Simulation summary

GeO$_6$SnZn$_2$ [#146]
functional: r²SCAN
electron effective mass: 0.25 m_0

Rb2PbO2 [P-1]
functional: r2SCAN+rVV10
electron effective mass: 0.81 m_0